Calculated properties

- loss of one F atom from adsorbed CCF2 to the Ir(100) surface, leaving CCF* and F*: rev-vdW-DF2 (remark: not checked against measurements) ΔE_r (each adsorbed species calculated separately) -0.26 eV
- reaction Al(hfac)(CH3)* → Al(hfac)* + CH3* on Rh(100), hfac: hexafluoroacetylacetonate: RPBE//rev-vdW-DF2 (remark: this method puts whole depositions too far uphill) ΔE_r (each adsorbed species calculated separately) 0.73 eV